Computed values

According to HSE06 with spin-orbit coupling where it matters, at 300 K, Mg2Be6Te3Se5 (#1) has a density-of-states mass of the holes in HSE06 of 0.66 mₑ. According to HSE06 with spin-orbit coupling where it matters, at 300 K, Rb2CdZnH2Te2 (#11) (carriers: holes) has a density-of-states mass of the holes in HSE06 of 2.80 mₑ. According to HSE06 with spin-orbit coupling where it matters, at 300 K, CuBe2AlTe4 (I-4) has a density-of-states mass of the holes in HSE06 of 0.65 mₑ. According to HSE06 with spin-orbit coupling where it matters, at 300 K, Mg3In2AlP3Se3 (Pmn21) (carriers: holes) has a density-of-states mass of the holes in HSE06 of 1.49 mₑ.